VSc$_2$ON$_2$ [P3m1, #156] by r2SCAN (remark: the magnetic order is undecided) => net magnetic moment 0.00 μB per atom